Calculations on Cl-segregated Cu(111)/wz-AlN(000-1) coincidence interface, N-terminated (most energetically favourable site, 1 impurity atom per 0.72 nm², cell matching 13:9, misorientation 13.9°, strain on AlN -2.2%/-2.2%) with r2SCAN (remark: an idealized interface, with no sites tried inside the AlN) yield a r_min(Cl–Cu) measured from the solute of 2.52 angstrom, a r_min(Cl–N) measured from the solute of 3.36 angstrom, a q_Bader of the Cl solute of -0.57 e and a chlorine solute atomic volume from Voronoi analysis of 17.7 Å³.
Calculations on the gas-phase electron-impact dissociative ionization FCN + e⁻ → N⁺ + CF + 2e⁻ (parent molecule: cyanogen fluoride) with r²SCAN-D4//ωB97X-D3(BJ) yield a reaction threshold energy from thermochemistry at 0 K of 21.93 eV.
With harmonic transition-state theory on RPBE//rev-vdW-DF2, we obtain for O atom transfer from adsorbed MoO2Cl to the Si-terminated (112) surface of tetragonal MoSi2, leaving MoOCl* (remark: the surface itself rearranges; the saddle has no imaginary mode on a rigid slab) a lg(k_fwd/s⁻¹) at 200 °C of 2.1, a lg(k_fwd/s⁻¹) at 300 °C of 4.0 and a lg(k_fwd/s⁻¹) at 400 °C of 5.2.
Calculations on the C2H2/CoSi2(111) adsorption system, bare substrate with Si-Co-Si trilayer termination (molecular adsorbate, areal density 0.91 nm⁻²) with RPBE yield a closest bonding distance of adsorbate C to surface Si of 1.89 angstrom.
With HSE06 on r²SCAN geometries, we obtain for an In atom (bonded to 4 O; 2.56 Å from the defect) at interstitial H (charge -1; as a hydroxyl; nearest metals Zn at 2.3 Å, In at 2.6 Å, In at 2.7 Å, In at 2.8 Å and Ga at 2.9 Å) in amorphous InGaZnO4 of low density (4.75 g/cm³) (remark: such values missed their lab check, which had only other elements; a learned potential made the glass; metals trap two of the electrons, and in HSE06 such forms are almost never as stable as charge +1; includes a lasting rearrangement of the glass; the sign means little, as η is near 1) a ¹¹⁵In quadrupole coupling C_Q (eQV_zz/h) of -328 MHz.
Calculations on an O atom (bonded to 3 In and 1 Zn; 3.84 Å from the defect) at an O vacancy (charge +2; the missing O was bonded to 4 In; nearest metals In at 2.1 Å, In at 2.4 Å, In at 2.6 Å, In at 2.6 Å and Zn at 3.4 Å) in a-InGaZnO (In:Ga:Zn = 10:1:1) with LAK on r²SCAN geometries (remark: such values missed their lab check; a learned potential made the glass) yield an electric quadrupole coupling constant C_Q of the O-17 nucleus of -2.69 MHz.
With r²SCAN+rVV10, we obtain for Mo(C6H6)2 adsorbed on a full inhibitor layer of acetylacetone (enol) (bound by Hacac → C5H7O2* + ½ H2; 3.4 per nm²) on clean TiN(100) (1.78 nm² supercell) (remark: not checked against measurements; a structure isn't fully relaxed; its electronic state is in doubt) a molecular adsorption energy, E(surface + molecule) − E(surface) − E(molecule) of -0.60 eV.
With PBEsol, we obtain for a (100) superlattice of rutile TiO2 and SiO2 (2 and 2 cation planes in turn, stress-free, space group Pmn21) (remark: not checked against measurements) a lowest Γ-point optical phonon frequency (24-atom cell, no LO-TO splitting) of 123 1/cm and a highest optic-mode wavenumber at the Brillouin-zone centre (cell of 24 atoms, LO–TO splitting omitted) of 883 1/cm.
With r²SCAN+rVV10, we obtain for the etch reaction InF3(s) + 2 Hhfac(g) → InF(hfac)2(g) + 2 HF(g) of periodic bulk crystal of InF3 in R-3c an overall reaction energy per atom removed of 2.31 eV.
Calculations on the reaction O-H* + Mo(NtBu)2(NMe2)2 → O-Mo(NtBu)2(NMe2)* + HNMe2 (Mo(NtBu)2(NMe2)2 = bis(tert-butylimido)bis(dimethylamido)molybdenum) at a full inhibitor layer of bis(dimethylamino)dimethylsilane (bound by SiMe2(NMe2)2 + H* → SiC4H12N* + C2H7N; 1.8 per nm²) on amorphous Al2O3 surface with an OH density of 7.2 nm⁻² (cell footprint 1.11 nm², gas pressure set to 10 Pa) with transition-state theory on optB88-vdW//r²SCAN+rVV10 (remark: not checked against measurements; an unconfirmed saddle; one patch of a glass that a learned potential made; the slab has a lower form; with estimated vibrations) yield a log10 of the reverse rate constant in s⁻¹ at 250 °C of 9.6 and a log10 of the probability of reaction per gas-surface collision at 250 °C of -13.3.
With r²SCAN with semicore states, we obtain for a Ga atom (bonded to 4 O at 1.82 to 1.91 Å) (the lower in coupling of 2 such) in amorphous Ga2O3 (defect-free, quenched sample 2) (remark: such values missed their lab check; a learned potential made the glass) a ⁷¹Ga quadrupole coupling C_Q (eQV_zz/h) of 13.9 MHz.
With rev-vdW-DF2, we obtain for the band of the O-H stretch of weakly hydrogen-bonded OH bonded to two Zr (one mode per cell) at the reacting site after the step O-H* + HfCl4 → O-HfCl3* + HCl on hydroxylated m-ZrO2(-111) with 4.5 bridging OH/nm² (cell area 1.3 nm²) (remark: such values missed their lab check in r2SCAN+rVV10; the product may have lower forms) a band position (harmonic approximation) of 3525 1/cm.
With DD-r²SCAN, we obtain for C on O's site in monoclinic HfO2 in P21/c (in its lowest form at each charge) (remark: its two charges lie on unlike sites or axes; not checked against measurements) a (+/2-) CTL above the VBM of 3.46 eV, a pressure coefficient of the (+1/-2) transition level relative to the valence band maximum of 17 meV/GPa and a pressure derivative of the (+1/-2) level depth below the conduction-band minimum of -10 meV/GPa.
Calculations on the gas-phase dissociative electron attachment e⁻ + Rh(Me-amd)(CO)2 → Rh(CO)2 + Me-amd⁻ (Me-amd: N,N'-dimethylacetamidinato) with ωB97M-V//ωB97X-D3(BJ) (remark: not checked against measurements) yield a reaction threshold energy from thermochemistry at 0 K of 2.11 eV.
With r²SCAN+rVV10, we obtain for one Ne atom in porous organosilicate glass (SiCOH) with a CH3:Si ratio of 2:3 (Si27C18O45H54 model) (in the limiting constriction of one cell, whose centre lies 2.89 Å from the nearest atom of the undistorted network, shortest contact 2.94 Å for Ne···O) (remark: not checked against measurements; the glass is a bond-switching model; a lower path may be missing) an overall permeation barrier along the optimal minimum-energy path (MEP) through the glass, referenced to the isolated gas species of -0.08 eV, a migration energy E_m (deepest site to the peak of the lowest-barrier path across the glass) of 0.03 eV and a ZPE-corrected minus uncorrected permeation barrier of 0.01 eV.
With ωB97M-V/SMD//B3LYP-D4, we obtain for Si–N bond cleavage by OH⁻ at Si(NH2)2-NH in the Si(NH2)2NH(SiH2NH)2 ring (silicon nitride cluster model) in aqueous solution (3 additional explicit water molecules, 1 M etchant, associative mechanism) (remark: this method missed its lab check) a Gibbs energy of the fourth transition state relative to the separated reactants (Si-N breaks and 2 H transfers, 25 °C) of 69.3 kJ/mol and a G_rel of the product complex (25 °C, reference: infinitely separated reactants) of -29.7 kJ mol⁻¹.
With r2SCAN, we obtain for a Ga atom (bonded to 4 O; 2.59 Å from the defect) at interstitial H (charge -1; as a hydroxyl; nearest metals Zn at 2.6 Å, Zn at 2.6 Å, Ga at 2.6 Å, Ga at 2.6 Å and In at 2.9 Å) in a-InGaZnO (In:Ga:Zn = 1:1:2) (remark: not checked against measurements; a learned potential made the glass; metals trap two of the electrons, and in HSE06 such forms are almost never as stable as charge +1; includes a lasting rearrangement of the glass; without the cell's charged background, about 0.2 eV higher per unit of positive charge; with the core hole its sign may differ) a ΔE_B(Ga 1s, initial state) with respect to the pristine-film Ga average of 0.35 eV and a ΔE_B(Ga 1s, initial state) with respect to the same site in the defect-free cell of -0.23 eV.
Calculations on B on Si's site in beta-Si3N4 in P63/m (charge 0, spin 1/2, about Cs symmetry, nucleus: Si with 4 N at 1.73 to 1.75 Å, 4.13 Å from the atom with the most spin, mean of 2 alike) with DD-PBE0 on HSE06 geometries yield an integrated spin magnetization in the atom's Voronoi volume of 0.000 electrons.
Calculations on the removal of one surface atom as MoF5(g) on initially bare Mo(110), after adsorbing 21.5 F per nm² (0.84 nm² cell) with r²SCAN+rVV10 (remark: not checked against measurements; a rebuilt layer, which a real surface needn't reach; an upper bound) yield a removal energy at the easiest site found, with any ligands taken from the surface of 0.88 eV.
With r2SCAN, we obtain for an N dangling bond (backed by two Si and one Ga) near the interface of Si3N4 on the polar faces of GaN (1.3 Å into the amorphous Si3N4 from interface 1, the Ga face, (0001), of GaN against Si3N4, total charge 0, reaction: N-H + H′2 → N-H′ + HH′) (remark: one path at one site in one model; an end point may not be fully relaxed; more than one step, with one saddle converged; not checked against measurements) a transition state (TS) energy with the non-interacting neutral passivated defect and H2 gas molecule as the reference of 2.36 eV.
Calculations on Ir(Si) in tetragonal GeSi3 in No. 115 (ordered alloy, Wyckoff position 1c coordinated by 4 Si atoms at 2.36 Å on average) with DD-RSH-CAM (remark: spin-orbit coupling matters here, and is left out; less sure for a partly filled d or f shell; a charge may not be stable; this method missed its lab check) yield a (+/0) CTL above the VBM of 0.46 eV, a (+/0) CTL below the CBM of 0.43 eV, a (0/-) CTL above the VBM of 0.69 eV and a (0/-) CTL below the CBM of 0.21 eV.
Calculations on gaseous TeH(CF3) (name: hydrido(trifluoromethyl)tellurium) with binary-encounter-Bethe (BEB) theory on Hartree-Fock orbitals with an ωB97M-V threshold (remark: not checked against measurements) yield a maximum of the total ionization cross section σ_ion(E) for electron collisions of 8.76 Å² and an electron energy at the peak of the ionisation cross section of 86 eV.
With transition-state theory on optB88-vdW//r²SCAN+rVV10, we obtain for the reaction Si2H6 → SiH2(SiH3)* + H* (opening one of the surface's Si-O bonds) on dehydrated a-SiO2 (1.4 free OH nm⁻², strained and exposed Si) (cell footprint 1.45 nm², gas pressure set to 10 Pa) (remark: r2SCAN+rVV10 missed its lab check on sticking probabilities; a lower, reacted state exists; one patch of a glass that a learned potential made; the product can fall back, so it assumes a further step that takes 1 s; the slab has a lower form) a lg(r_net / s⁻¹) per site, competing pathways excluded, T = 150 °C of 0.7, a lg(r_net / s⁻¹) per site, competing pathways excluded, T = 250 °C of 0.5, a lg(r_net / s⁻¹) per site, competing pathways excluded, T = 350 °C of 0.0 and a lg(r_net / s⁻¹) per site, competing pathways excluded, T = 450 °C of -1.5.
Calculations on an O atom (bonded to 4 In at 2.12 to 2.19 Å) in amorphous In2O3 (defect-free, quenched sample 3) with r2SCAN (remark: such values missed their lab check; a learned potential made the glass) yield an electric quadrupole coupling constant C_Q of the O-17 nucleus of 1.62 MHz and an asymmetry parameter of the nuclear quadrupole interaction of 0.60.
With r²SCAN+rVV10, we obtain for a 6-atom Pd cluster on graphene (lowest heaped or upright form) a min. d(Pd–Pd), intracluster of 2.54 angstrom, a nearest-neighbor distance to a surface C atom of 2.21 angstrom, a total Bader charge of the cluster of 0.35 e, a net Hirshfeld spin moment of the cluster of 1.9 μ_B and a metal–support adhesion energy of the whole cluster, with the free cluster held in its adsorbed shape (positive if bound) of 2.35 eV.
Calculations on SiF3 on (010)-oriented NiSi with a mixed Ni/Si terminating layer (crystal axes chosen so that b < a < c) with r²SCAN+rVV10//rev-vdW-DF2 (remark: the same calculation in rev-vdW-DF2 missed its lab check) yield a ΔE_form with HF, SiH4 and H2 gases as the energy reference of -4.94 eV.
Calculations on a Ga atom (bonded to 4 O at 1.84 to 1.88 Å) (the higher in coupling of 2 such) in amorphous In-Ga-O with In:Ga = 1:5 (defect-free quenched configuration #1) with r²SCAN with semicore states (remark: such values missed their lab check; a learned potential made the glass) yield a ⁷¹Ga quadrupole coupling C_Q (eQV_zz/h) of 28.7 MHz.
With HSE06 on r²SCAN geometries, we obtain for a Ga atom (bonded to 4 O at 1.81 to 1.90 Å) in a-InGaZnO (In:Ga:Zn = 3:2:1) (defect-free quenched configuration #2) (remark: such values missed their lab check; a learned potential made the glass) a ⁷¹Ga quadrupole coupling C_Q (eQV_zz/h) of 18.5 MHz.
With ωB97M-V/C-PCM//B3LYP-D4, we obtain for the aqueous cleavage of the Si-Si bond of SiH2(OH)-SiF3 (a cluster model of silicon) by OH⁻ (3 further explicit waters, etchant at 1 mol/L, associative path) (remark: this method missed its lab check; the change with temperature is unreliable) a log10 of the pseudo-first-order Eyring rate constant per bond in s⁻¹ at 80 °C and 1 mol/L etchant of 5.0.
Calculations on As(Al) in B3 aluminium phosphide (charge state +2) with r2SCAN yield an isotropic on-site force constant of As of 12.9 eV/Å².
With ωB97X-D3(BJ), we obtain for gaseous Ti(NMe2)3⁺ (singlet, cation of: tris(dimethylamido)titanium) a Ti Hirshfeld charge of 0.71 e and a Hirshfeld charge q(NMe2) of each dimethylamido ligand of 0.10 e.
Calculations on gaseous InMe2(acac) (name: (acetylacetonato)dimethylindium) with r²SCAN-D4//ωB97X-D3(BJ) (remark: not checked against measurements) yield an IP_vert of 7.96 eV, an adiabatic ionization energy (AIE) of 7.79 eV, an adiabatic electron affinity E_ea of 0.31 eV and a vertical photodetachment energy of the anion of 0.66 eV.